DFT results

| Compound | Case | Functional | Remark | Quadrupole coupling C_Q of ¹⁷O [MHz] |
|---|---|---|---|---|
| amorphous oxide with a metal composition of In:Ga:Zn = 5:1:3 | O atom (bonded to 1 Ga and 3 Zn at 1.87 to 2.08 Å), quenched, defect-free, sample ID 5 | r2SCAN with semicore states | such values missed their lab check; a learned potential made the glass | 2.89 |